Calculated properties

DFT-r2SCAN predicts that an O vacancy near the interface of nitrided SiO2 on the polar faces of 4H-SiC (2.0 Å into the amorphous SiO2 from interface 1, the Si face, (0001), of 4H-SiC against nitrided SiO2, at a site bonded to 2 Si) (remark: one site in one model; shallow levels aren't counted; the carrier is trapped on other atoms nearby; its rebonding leaves an atom further out short of a bond) has a most stable charge state when E_F lies at the CBM of 4H-SiC of 0.00 e.